Relaxed structures from a DFT study of Re on In's site in free-standing monolayer InSe

They can include metastable forms and reference structures, such as a clean host or a free molecule. Learned potentials proposed many of the starting structures, and made any amorphous part.

A slab (In71ReSe72, charge -2), relaxed in r2SCAN+rVV10:
144
Lattice="24.0428 0 0 -12.0214 20.8217 0 0 0 21" pbc="T T F"
Se 4.053 2.302 7.141
Se 19.995 2.303 7.14
Se -2.016 5.792 7.149
Se 2.021 5.791 7.15
Se 8.036 2.297 7.249
Se 12.024 2.303 7.246
Se 16.011 2.297 7.249
Se 6.03 5.789 7.231
Se 18.017 5.789 7.231
Se 0.002 9.239 7.228
Se -6.012 19.652 7.236
Se 6.017 19.652 7.234
Se 0.002 2.263 7.271
Se 10.027 5.79 7.262
Se 14.02 5.79 7.261
Se -4.024 9.252 7.264
Se 4.028 9.252 7.263
Se 8.03 9.273 7.279
Se 12.024 9.28 7.292
Se 16.017 9.273 7.279
Se -6.036 12.741 7.305
Se -2.008 12.709 7.267
Se 2.012 12.709 7.266
Se 6.04 12.741 7.305
Se 10.032 12.764 7.324
Se 14.016 12.764 7.324
Se -8.048 16.248 7.306
Se -4.016 16.183 7.285
Se 0.002 16.172 7.273
Se 4.021 16.183 7.284
Se 8.052 16.247 7.304
Se 12.024 16.243 7.275
Se -2.001 19.646 7.268
Se 2.006 19.646 7.268
Se -10.19 19.843 7.599
Se 10.194 19.842 7.599
In 4.032 0.06 8.547
In 20.015 0.06 8.546
In 5.983 3.449 8.482
In 18.065 3.449 8.483
In 2.024 3.468 8.48
In 10.021 3.463 8.523
In 14.026 3.463 8.523
In 22.023 3.469 8.48
In -3.977 6.899 8.502
In 0.002 6.877 8.467
In 3.981 6.898 8.503
In 8.007 6.939 8.53
In 12.024 6.949 8.543
In 16.04 6.939 8.53
In -1.992 10.374 8.524
In 1.997 10.375 8.524
In 0.002 13.853 8.541
In -2.004 17.335 8.545
In 2.008 17.335 8.544
In -4.029 20.805 8.527
In 0.002 20.814 8.53
In 4.034 20.805 8.526
In -6.007 10.41 8.558
In 6.012 10.409 8.557
In 10.019 10.438 8.57
In 14.029 10.438 8.57
In -8.024 13.943 8.585
In -4.003 13.87 8.555
In 4.007 13.869 8.554
In 8.028 13.943 8.584
In 12.024 13.97 8.592
In -10.056 17.443 8.602
In -6.02 17.376 8.555
In 6.025 17.376 8.553
In 10.06 17.442 8.6
In 0.002 0.385 9.261
In 1.784 2.899 11.231
In 22.263 2.902 11.231
In 4.042 0.019 11.328
In 20.006 0.019 11.327
In 5.977 3.429 11.268
In 18.071 3.429 11.269
In 10.021 3.457 11.305
In 14.026 3.457 11.305
In 0.002 6.724 11.255
In 3.909 6.756 11.287
In 20.137 6.756 11.287
In 7.993 6.925 11.313
In 12.024 6.943 11.327
In 16.054 6.925 11.312
In -1.978 10.311 11.307
In 1.983 10.311 11.307
In -5.979 10.363 11.342
In 5.984 10.362 11.342
In -3.992 13.84 11.337
In 0.002 13.822 11.327
In 3.996 13.84 11.336
In -2.002 17.321 11.329
In 2.007 17.321 11.328
In -6.015 17.357 11.342
In 6.02 17.358 11.34
In -4.026 20.8 11.317
In 0.002 20.807 11.314
In 4.03 20.799 11.316
In 10.01 10.426 11.352
In 14.038 10.426 11.352
In -8.021 13.943 11.373
In 8.025 13.943 11.372
In 12.024 13.952 11.383
In 10.116 17.481 11.377
In 13.931 17.483 11.379
Re 0.001 0.925 12.072
Se -1.947 5.458 12.447
Se 1.951 5.457 12.446
Se -10.243 19.956 12.356
Se 10.247 19.954 12.353
Se 0.003 9.09 12.54
Se 4.057 2.307 12.603
Se 8.021 2.306 12.558
Se 12.024 2.302 12.587
Se 16.026 2.305 12.558
Se 19.991 2.306 12.603
Se 6.004 5.746 12.558
Se 18.043 5.745 12.558
Se 10.015 5.776 12.582
Se 14.032 5.775 12.582
Se -3.976 9.128 12.552
Se 3.981 9.128 12.552
Se 8.012 9.236 12.608
Se 16.035 9.235 12.608
Se 12.024 9.258 12.611
Se -1.994 12.642 12.59
Se 1.998 12.642 12.59
Se -6.01 12.703 12.602
Se 6.015 12.703 12.602
Se 10.018 12.74 12.628
Se 14.029 12.74 12.629
Se 0.003 16.147 12.596
Se -4.004 16.16 12.601
Se 4.009 16.16 12.6
Se -8.051 16.277 12.625
Se 8.056 16.277 12.624
Se -5.991 19.642 12.64
Se -1.999 19.645 12.585
Se 2.004 19.645 12.585
Se 5.995 19.642 12.639
Se 12.023 16.221 12.721
Se -0.002 2.271 13.86

A slab (In71ReSe72, charge -2, net moment 6 μB), relaxed in r2SCAN+rVV10:
144
Lattice="24.0428 0 0 -12.0214 20.8217 0 0 0 21" pbc="T T F"
Se 0.001 2.279 7.774
Se 4.001 2.31 7.844
Se 8.012 2.315 7.842
Se 12.023 2.315 7.843
Se 16.034 2.314 7.84
Se 20.046 2.31 7.845
Se -2 5.776 7.843
Se 2.004 5.776 7.847
Se 6.01 5.783 7.839
Se 10.018 5.785 7.843
Se 14.027 5.785 7.843
Se 18.036 5.782 7.839
Se -4.005 9.251 7.846
Se 0.003 9.253 7.84
Se 4.009 9.252 7.844
Se 8.016 9.256 7.846
Se 12.023 9.257 7.842
Se 16.03 9.255 7.843
Se -6.014 12.729 7.844
Se -2.003 12.725 7.845
Se 2.007 12.725 7.846
Se 6.017 12.728 7.846
Se 10.021 12.73 7.841
Se 14.024 12.73 7.841
Se -8.021 16.204 7.844
Se -4.009 16.198 7.842
Se 0.002 16.198 7.844
Se 4.012 16.198 7.842
Se 8.024 16.204 7.845
Se 12.023 16.206 7.844
Se -10.048 19.685 7.779
Se -6.019 19.67 7.843
Se -2.006 19.67 7.845
Se 2.01 19.669 7.845
Se 6.022 19.669 7.843
Se 10.052 19.684 7.779
In 7.999 0 9.119
In 12.023 0 9.118
In 16.047 0 9.118
In -1.947 3.431 9.097
In 1.951 3.429 9.098
In 5.995 3.463 9.115
In 10.014 3.468 9.117
In 14.033 3.467 9.117
In 18.05 3.463 9.115
In -3.996 6.928 9.118
In 0.001 6.932 9.119
In 4.001 6.931 9.119
In 8.009 6.938 9.117
In 12.023 6.943 9.117
In 16.037 6.939 9.116
In -6.008 10.414 9.117
In -1.999 10.407 9.117
In 2.004 10.407 9.118
In 6.01 10.414 9.119
In 10.02 10.42 9.117
In 14.027 10.42 9.116
In -8.019 13.898 9.118
In -4.009 13.886 9.117
In 0.001 13.884 9.118
In 4.013 13.887 9.119
In 8.023 13.898 9.119
In 12.023 13.903 9.116
In -10.026 17.42 9.099
In -6.019 17.359 9.119
In -2.007 17.354 9.117
In 2.01 17.354 9.118
In 6.023 17.36 9.12
In 10.029 17.42 9.099
In -8.075 20.798 9.098
In 8.079 20.797 9.098
In 0.001 0.004 9.271
In 12.023 -0.001 11.905
In -1.945 3.403 11.886
In 1.95 3.4 11.886
In 5.992 3.462 11.901
In 10.013 3.467 11.905
In 14.034 3.466 11.905
In 18.053 3.461 11.9
In -3.99 6.923 11.905
In 0 6.923 11.907
In 3.996 6.925 11.906
In 8.007 6.938 11.905
In 12.023 6.943 11.904
In 16.039 6.939 11.904
In -6.007 10.414 11.905
In -1.999 10.406 11.906
In 2.002 10.405 11.907
In 6.009 10.414 11.906
In 10.019 10.422 11.905
In 14.028 10.421 11.904
In -8.021 13.906 11.905
In -4.011 13.888 11.905
In 0.001 13.884 11.906
In 4.014 13.888 11.907
In 8.025 13.906 11.906
In 12.023 13.906 11.901
In -10.048 17.434 11.888
In -6.027 17.364 11.908
In -2.009 17.354 11.906
In 2.012 17.354 11.906
In 6.03 17.364 11.908
In 10.052 17.435 11.889
In -8.099 20.81 11.887
In -4.03 20.818 11.906
In 4.033 20.819 11.906
In 8.103 20.809 11.887
Re 0.003 0 11.995
Se 0.001 2.258 13.226
Se 3.994 2.306 13.163
Se 8.008 2.315 13.177
Se 12.023 2.315 13.179
Se 16.038 2.315 13.178
Se 20.053 2.307 13.161
Se -1.998 5.755 13.167
Se 2.001 5.755 13.162
Se 6.009 5.779 13.18
Se 10.019 5.784 13.177
Se 14.029 5.784 13.176
Se 18.038 5.779 13.179
Se -4.005 9.248 13.175
Se 0.001 9.247 13.182
Se 4.008 9.249 13.178
Se 8.016 9.256 13.177
Se 12.024 9.258 13.178
Se 16.03 9.256 13.178
Se -6.016 12.73 13.177
Se -2.005 12.725 13.177
Se 2.007 12.725 13.177
Se 6.019 12.73 13.177
Se 10.024 12.733 13.179
Se 14.023 12.732 13.178
Se -8.036 16.214 13.168
Se -4.013 16.2 13.179
Se 0.001 16.199 13.178
Se 4.016 16.201 13.18
Se 8.039 16.215 13.168
Se 12.023 16.214 13.165
Se -10.063 19.694 13.226
Se -6.036 19.677 13.169
Se -2.009 19.67 13.176
Se 2.012 19.67 13.176
Se 6.04 19.678 13.168
Se 10.068 19.694 13.225

A slab (In71ReSe72, charge -2, net moment 4 μB), relaxed in HSE06:
144
Lattice="24.2335 0 0 -12.1167 20.9868 0 0 0 21" pbc="T T F"
Se -0.003 2.302 7.788
Se 8.073 2.33 7.841
Se 12.117 2.332 7.844
Se 16.16 2.332 7.841
Se 20.204 2.327 7.846
Se -2.017 5.821 7.843
Se 6.055 5.826 7.839
Se 10.096 5.829 7.843
Se 14.137 5.829 7.842
Se 18.179 5.826 7.843
Se -4.038 9.324 7.845
Se 0 9.325 7.842
Se 4.038 9.324 7.842
Se 8.078 9.328 7.844
Se 12.117 9.329 7.843
Se 16.156 9.328 7.842
Se -6.061 12.828 7.845
Se -2.02 12.825 7.844
Se 2.021 12.825 7.845
Se 6.062 12.828 7.844
Se 10.099 12.83 7.84
Se 14.136 12.83 7.841
Se -8.085 16.331 7.844
Se -4.041 16.325 7.843
Se 0.001 16.324 7.844
Se 4.042 16.325 7.841
Se 8.083 16.329 7.845
Se 12.119 16.334 7.848
Se -10.127 19.837 7.792
Se -6.069 19.823 7.847
Se -2.023 19.823 7.843
Se 2.023 19.822 7.843
Se 6.069 19.824 7.848
Se 10.124 19.838 7.789
Se 4.028 2.324 7.852
Se 2.017 5.819 7.85
In -1.971 3.462 9.082
In 1.966 3.457 9.084
In 6.04 3.488 9.094
In 10.091 3.493 9.094
In 14.142 3.494 9.095
In 18.193 3.487 9.094
In -4.028 6.984 9.098
In -0.002 6.985 9.099
In 4.031 6.985 9.097
In 8.07 6.992 9.094
In 12.117 6.996 9.094
In 16.162 6.993 9.094
In -6.056 10.495 9.095
In -2.017 10.489 9.096
In 2.018 10.489 9.096
In 6.055 10.495 9.095
In 10.097 10.502 9.095
In 14.137 10.501 9.094
In -8.082 14.006 9.096
In -4.041 13.995 9.096
In 0 13.991 9.096
In 4.042 13.995 9.096
In 8.083 14.005 9.098
In 12.117 14.01 9.094
In -6.069 17.494 9.098
In -2.023 17.49 9.095
In 2.024 17.49 9.096
In 6.068 17.495 9.098
In -10.104 17.553 9.084
In 10.105 17.553 9.079
In -8.139 20.958 9.086
In -4.054 20.983 9.096
In 0 20.984 9.095
In 4.053 20.985 9.096
In 8.137 20.963 9.086
In -0.003 0.005 9.274
In -1.965 3.439 11.887
In 1.963 3.431 11.888
In 6.042 3.489 11.893
In 10.091 3.493 11.896
In 14.143 3.494 11.896
In 18.193 3.487 11.893
In -4.023 6.981 11.899
In -0.002 6.977 11.901
In 4.027 6.982 11.897
In 8.07 6.992 11.896
In 12.117 6.996 11.896
In 16.162 6.993 11.896
In -6.056 10.495 11.897
In -2.016 10.488 11.899
In 2.018 10.487 11.898
In 6.055 10.495 11.897
In 10.096 10.503 11.897
In 14.138 10.502 11.896
In -8.083 14.01 11.897
In -4.041 13.995 11.899
In 0.001 13.991 11.898
In 4.043 13.997 11.899
In 8.085 14.011 11.898
In 12.117 14.012 11.893
In -6.073 17.497 11.9
In -2.024 17.49 11.898
In 2.026 17.49 11.899
In 6.075 17.498 11.9
In -10.118 17.565 11.888
In 10.123 17.569 11.882
In -8.152 20.969 11.889
In -4.055 20.983 11.897
In 0.001 20.984 11.897
In 4.057 20.983 11.897
In 8.159 20.973 11.89
Re -0.001 0 12.034
Se 4.027 2.323 13.134
Se 8.072 2.332 13.149
Se 12.117 2.332 13.147
Se 16.161 2.332 13.149
Se 20.208 2.327 13.137
Se -2.018 5.809 13.143
Se 2.018 5.808 13.135
Se 10.096 5.829 13.147
Se 14.137 5.83 13.148
Se 18.178 5.825 13.147
Se -4.039 9.323 13.148
Se 4.039 9.323 13.149
Se 8.078 9.328 13.147
Se 12.117 9.329 13.147
Se 16.156 9.328 13.148
Se -6.062 12.828 13.148
Se -2.02 12.824 13.15
Se 2.022 12.824 13.148
Se 6.063 12.828 13.147
Se 14.134 12.831 13.148
Se -8.092 16.333 13.141
Se -4.042 16.326 13.15
Se 0.001 16.325 13.149
Se 8.098 16.336 13.137
Se 12.116 16.34 13.129
Se -6.073 19.829 13.141
Se -2.022 19.823 13.148
Se 2.023 19.823 13.149
Se 6.076 19.832 13.137
Se -0.004 2.298 13.212
Se 6.056 5.825 13.15
Se 0.001 9.321 13.151
Se 10.1 12.831 13.15
Se 4.044 16.326 13.151
Se -10.125 19.837 13.209
Se 10.127 19.836 13.212

A slab (In71ReSe72, charge +2, net moment 2 μB), relaxed in HSE06:
144
Lattice="24.2335 0 0 -12.1167 20.9868 0 0 0 21" pbc="T T F"
Se 4.076 2.353 7.793
Se 20.153 2.353 7.794
Se -2.022 5.862 7.833
Se 2.018 5.862 7.832
Se -8.051 16.305 7.833
Se 8.048 16.305 7.833
Se 12.115 16.277 7.794
Se -6.031 19.803 7.832
Se 6.028 19.804 7.834
Se 8.089 2.329 7.881
Se 12.115 2.329 7.881
Se 16.141 2.329 7.881
Se 6.062 5.841 7.881
Se 10.098 5.83 7.881
Se 14.133 5.83 7.882
Se 18.168 5.841 7.881
Se -4.041 9.332 7.888
Se -0.002 9.335 7.885
Se 4.037 9.333 7.887
Se 8.075 9.328 7.88
Se 12.115 9.324 7.882
Se 16.156 9.328 7.881
Se -6.055 12.821 7.888
Se -2.019 12.826 7.886
Se 2.015 12.826 7.886
Se 6.052 12.821 7.887
Se 10.088 12.814 7.881
Se 14.143 12.814 7.881
Se -4.033 16.318 7.885
Se -0.002 16.32 7.886
Se 4.03 16.318 7.886
Se -2.016 19.817 7.888
Se 2.012 19.817 7.887
Se -0.002 2.235 8.04
Se -10.183 19.868 8.04
Se 10.178 19.868 8.04
In 4.095 0.026 9.017
In 20.135 0.026 9.02
In 2.07 3.534 9.016
In 22.16 3.534 9.018
In 10.09 17.425 9.02
In 14.14 17.425 9.019
In 8.09 -0.001 9.129
In 12.115 0.005 9.144
In 16.139 -0.001 9.13
In 6.083 3.512 9.113
In 10.11 3.505 9.139
In 14.121 3.505 9.139
In 18.147 3.512 9.114
In -4.048 7.007 9.13
In -0.002 7.008 9.116
In 4.044 7.007 9.129
In 8.09 7.003 9.138
In 12.115 6.994 9.141
In 16.14 7.003 9.139
In -2.023 10.501 9.143
In 2.019 10.501 9.143
In 6.062 10.489 9.143
In 10.096 10.477 9.139
In 14.135 10.477 9.139
In 18.168 10.49 9.144
In -8.072 13.978 9.13
In -4.034 13.985 9.144
In -0.002 13.99 9.146
In 4.031 13.984 9.143
In 8.069 13.977 9.129
In 12.115 13.96 9.114
In -6.049 17.481 9.116
In -2.013 17.485 9.143
In 2.01 17.485 9.143
In 6.046 17.481 9.115
In 24.23 -0.002 9.464
In 4.236 0.14 11.8
In 19.999 0.138 11.803
In 2.239 3.598 11.799
In 21.993 3.596 11.801
In 10.119 17.251 11.803
In 14.111 17.25 11.802
In 8.095 0 11.937
In 12.116 0.005 11.945
In 16.135 0 11.938
In 6.116 3.531 11.923
In 10.114 3.506 11.94
In 14.117 3.506 11.94
In 18.115 3.531 11.924
In -0.002 6.992 11.917
In 4.048 7.011 11.937
In 8.093 7.006 11.94
In 12.115 6.995 11.944
In 16.138 7.006 11.94
In 20.183 7.01 11.938
In -2.019 10.497 11.943
In 2.016 10.497 11.943
In 6.062 10.49 11.945
In 10.095 10.473 11.94
In 14.136 10.473 11.94
In 18.168 10.49 11.946
In 12.116 13.922 11.923
In -4.035 13.989 11.944
In -0.001 13.99 11.947
In 4.033 13.989 11.943
In 8.068 13.973 11.937
In 16.163 13.974 11.938
In -6.063 17.49 11.918
In -2.018 17.485 11.943
In 2.015 17.485 11.943
In 6.061 17.49 11.917
Re 0.002 0.002 12.236
Se 0 2.221 12.906
Se -10.193 19.877 12.907
Se 10.194 19.877 12.901
Se 4.064 2.346 13.204
Se 8.084 2.33 13.191
Se 12.115 2.331 13.207
Se 16.146 2.33 13.192
Se 20.167 2.346 13.205
Se -2.011 5.798 13.193
Se 2.009 5.799 13.193
Se 6.06 5.836 13.191
Se 10.096 5.829 13.202
Se 14.134 5.829 13.202
Se 18.171 5.836 13.192
Se -4.037 9.323 13.201
Se -0.001 9.303 13.188
Se 4.035 9.323 13.2
Se 8.076 9.327 13.207
Se 12.115 9.326 13.202
Se 16.155 9.327 13.207
Se -6.061 12.829 13.201
Se -2.022 12.824 13.204
Se 2.019 12.824 13.204
Se 6.059 12.829 13.201
Se 10.091 12.819 13.192
Se 14.14 12.819 13.192
Se -8.101 16.346 13.193
Se -4.06 16.334 13.188
Se -0.001 16.323 13.204
Se 4.058 16.334 13.187
Se 8.098 16.345 13.193
Se 12.116 16.292 13.204
Se -6.091 19.827 13.193
Se -2.025 19.82 13.2
Se 2.022 19.819 13.201
Se 6.088 19.827 13.192

A slab (In71ReSe72, charge +1, net moment 3 μB), relaxed in HSE06:
144
Lattice="24.2335 0 0 -12.1167 20.9868 0 0 0 21" pbc="T T F"
Se 4.063 2.35 7.809
Se 20.158 2.356 7.794
Se -2.02 5.835 7.847
Se -8.054 16.316 7.832
Se 8.065 16.324 7.844
Se 12.117 16.311 7.821
Se -6.026 19.803 7.814
Se 6.033 19.81 7.817
Se 8.084 2.335 7.86
Se 12.112 2.337 7.851
Se 16.139 2.337 7.856
Se 2.015 5.827 7.86
Se 6.057 5.84 7.878
Se 10.093 5.841 7.866
Se 14.128 5.843 7.862
Se 18.166 5.846 7.866
Se -4.039 9.325 7.877
Se 0.002 9.314 7.883
Se 4.039 9.321 7.888
Se 8.076 9.336 7.878
Se 12.112 9.341 7.873
Se 16.151 9.338 7.868
Se -6.054 12.822 7.871
Se -2.013 12.813 7.871
Se 2.021 12.814 7.875
Se 6.06 12.824 7.884
Se 10.092 12.833 7.882
Se 14.137 12.833 7.876
Se -4.028 16.312 7.865
Se 0.005 16.311 7.864
Se 4.038 16.315 7.87
Se -2.009 19.814 7.851
Se 2.014 19.815 7.853
Se -10.172 19.875 8.03
Se -0.007 2.219 8.074
Se 10.18 19.886 8.053
In 4.1 0.017 9.037
In 20.133 0.034 9.045
In 12.118 0.006 9.106
In 16.142 0.001 9.1
In 2.061 3.503 9.087
In 6.07 3.503 9.109
In 10.104 3.508 9.113
In 14.121 3.51 9.11
In 18.153 3.51 9.099
In 22.155 3.511 9.074
In -0.004 6.984 9.126
In 4.035 6.991 9.136
In 8.082 7.006 9.13
In 12.112 7.007 9.123
In 16.141 7.009 9.12
In 20.191 6.995 9.123
In -2.018 10.488 9.132
In 2.019 10.489 9.137
In 6.059 10.492 9.14
In 10.094 10.497 9.134
In 14.133 10.497 9.128
In 18.172 10.491 9.127
In -8.069 13.991 9.118
In -4.03 13.981 9.123
In 0.003 13.983 9.126
In 4.034 13.985 9.13
In 8.072 13.999 9.13
In 12.117 13.994 9.12
In -6.044 17.486 9.103
In -2.008 17.485 9.114
In 2.016 17.487 9.117
In 6.051 17.494 9.107
In 10.094 17.458 9.071
In 14.15 17.453 9.054
In -4.022 20.984 9.099
In -12.106 20.973 9.515
In 4.247 0.083 11.816
In 19.995 0.115 11.825
In 14.147 17.355 11.839
In 8.122 -0.002 11.902
In 12.12 0.008 11.906
In 16.12 0.004 11.904
In 2.142 3.492 11.873
In 6.093 3.515 11.915
In 10.108 3.512 11.913
In 14.112 3.514 11.909
In 18.116 3.53 11.905
In 22.042 3.527 11.859
In -0.006 6.965 11.927
In 4.029 6.981 11.941
In 8.083 7.008 11.93
In 12.11 7.009 11.924
In 16.135 7.015 11.92
In 20.188 6.994 11.928
In -2.016 10.482 11.931
In 2.016 10.483 11.936
In 6.057 10.492 11.94
In 10.093 10.5 11.934
In 14.133 10.499 11.927
In 18.173 10.489 11.928
In -8.064 13.988 11.922
In -4.027 13.98 11.922
In 0.004 13.981 11.927
In 4.034 13.987 11.929
In 8.073 14.008 11.935
In 12.116 13.986 11.926
In 10.115 17.399 11.857
In -6.039 17.49 11.905
In -2.006 17.483 11.914
In 2.017 17.486 11.916
In 6.052 17.503 11.909
Re -12.025 20.856 12.269
Se -0.053 2.162 12.884
Se 10.081 19.956 12.896
Se -9.982 19.848 13
Se 4.082 2.317 13.202
Se 8.093 2.328 13.162
Se 12.112 2.334 13.171
Se 16.127 2.335 13.16
Se 20.12 2.35 13.206
Se -2.025 5.793 13.191
Se 2.002 5.771 13.194
Se 6.062 5.829 13.183
Se 10.097 5.834 13.18
Se 14.127 5.837 13.176
Se 18.156 5.843 13.173
Se -4.04 9.318 13.183
Se -0.001 9.294 13.181
Se 4.034 9.312 13.19
Se 8.079 9.334 13.194
Se 12.114 9.339 13.185
Se 16.149 9.338 13.186
Se -6.053 12.826 13.179
Se -2.014 12.814 13.184
Se 2.02 12.816 13.188
Se 6.061 12.835 13.187
Se 10.095 12.843 13.183
Se 14.14 12.841 13.177
Se -8.067 16.337 13.18
Se -4.034 16.321 13.164
Se 0.005 16.317 13.176
Se 4.047 16.329 13.169
Se 12.126 16.342 13.196
Se 8.089 16.368 13.186
Se -6.007 19.817 13.179
Se -2 19.817 13.169
Se 2.009 19.82 13.17
Se 6.025 19.83 13.182

A slab (In71ReSe72, charge +1, net moment 1 μB), relaxed in HSE06:
144
Lattice="24.2335 0 0 -12.1167 20.9868 0 0 0 21" pbc="T T F"
Se 20.169 2.349 7.802
Se 4.056 2.355 7.811
Se 2.016 5.843 7.848
Se -2.019 5.85 7.83
Se -8.059 16.311 7.825
Se 8.064 16.32 7.847
Se 12.107 16.297 7.812
Se -6.037 19.81 7.822
Se 6.04 19.811 7.826
Se 8.081 2.334 7.873
Se 12.115 2.333 7.871
Se 16.146 2.331 7.867
Se 6.057 5.841 7.878
Se 10.095 5.833 7.877
Se 14.133 5.832 7.873
Se 18.172 5.84 7.868
Se -4.039 9.331 7.879
Se 0 9.331 7.88
Se 4.038 9.329 7.889
Se 8.074 9.33 7.88
Se 12.113 9.329 7.878
Se 16.155 9.33 7.873
Se -6.056 12.823 7.878
Se -2.017 12.825 7.879
Se 2.019 12.826 7.883
Se 6.057 12.826 7.888
Se 10.088 12.821 7.879
Se 14.137 12.822 7.875
Se -4.033 16.32 7.874
Se 0.001 16.321 7.878
Se 4.036 16.321 7.879
Se -2.016 19.821 7.876
Se 2.016 19.82 7.877
Se -0.009 2.231 7.984
Se -10.18 19.87 7.999
Se 10.18 19.88 7.986
In 4.075 0.017 9.03
In 20.16 0.018 9.043
In 2.026 3.504 9.049
In 22.184 3.517 9.046
In 10.095 17.481 9.048
In 14.14 17.454 9.032
In 8.08 -0.001 9.116
In 12.118 0.006 9.13
In 16.156 -0.001 9.117
In 6.064 3.506 9.111
In 10.103 3.503 9.128
In 14.13 3.502 9.126
In 18.166 3.504 9.102
In -4.037 6.996 9.119
In -0.006 6.997 9.114
In 4.034 6.996 9.131
In 8.082 7.001 9.134
In 12.116 6.996 9.132
In 16.15 7 9.127
In -2.021 10.497 9.134
In 2.018 10.497 9.139
In 6.059 10.493 9.142
In 10.095 10.487 9.135
In 14.135 10.486 9.13
In 18.171 10.49 9.133
In -8.075 13.99 9.119
In -4.036 13.987 9.131
In 0 13.992 9.137
In 4.035 13.991 9.138
In 8.075 13.995 9.131
In 12.113 13.983 9.113
In -6.056 17.489 9.101
In -2.014 17.489 9.13
In 2.016 17.49 9.133
In 6.054 17.495 9.112
In -0.002 0.002 9.464
In 4.158 0.104 11.816
In 20.123 0.065 11.83
In 2.108 3.526 11.84
In 22.132 3.525 11.833
In 14.106 17.334 11.817
In 10.119 17.389 11.838
In 8.081 0 11.921
In 12.119 0.005 11.931
In 16.163 0 11.921
In 6.082 3.52 11.915
In 10.106 3.502 11.928
In 14.132 3.501 11.926
In 18.16 3.508 11.905
In -4.035 6.989 11.923
In -0.006 6.985 11.916
In 4.033 6.992 11.934
In 8.083 7.003 11.934
In 12.117 6.996 11.932
In 16.151 6.999 11.927
In -2.02 10.493 11.934
In 2.016 10.495 11.938
In 6.059 10.493 11.942
In 10.094 10.485 11.935
In 14.137 10.484 11.93
In 18.173 10.489 11.933
In -8.076 13.989 11.923
In -4.038 13.991 11.93
In -0.001 13.992 11.938
In 4.036 13.994 11.937
In 8.077 13.997 11.934
In 12.111 13.958 11.917
In -6.067 17.495 11.902
In -2.019 17.489 11.929
In 2.019 17.49 11.932
In 6.064 17.501 11.914
Re -12.091 20.966 12.204
Se -0.012 2.196 13.044
Se -10.174 19.868 12.956
Se 10.202 19.897 13.035
Se 4.044 2.345 13.183
Se 8.075 2.331 13.175
Se 12.118 2.334 13.188
Se 16.162 2.332 13.171
Se 20.195 2.334 13.166
Se -2.009 5.792 13.179
Se 2 5.79 13.182
Se 6.056 5.832 13.185
Se 10.096 5.829 13.188
Se 14.138 5.829 13.184
Se 18.178 5.825 13.172
Se -4.037 9.316 13.183
Se -0.002 9.308 13.181
Se 4.033 9.318 13.191
Se 8.077 9.328 13.198
Se 12.117 9.329 13.189
Se 16.155 9.326 13.19
Se -6.064 12.83 13.183
Se -2.023 12.825 13.19
Se 2.019 12.826 13.194
Se 6.063 12.835 13.191
Se 10.094 12.826 13.185
Se 14.137 12.828 13.177
Se -8.1 16.35 13.172
Se -4.059 16.335 13.171
Se -0.001 16.327 13.189
Se 4.055 16.336 13.179
Se 12.11 16.311 13.186
Se 8.102 16.36 13.181
Se -6.091 19.828 13.171
Se -2.026 19.824 13.181
Se 2.03 19.826 13.181
Se 6.096 19.832 13.177
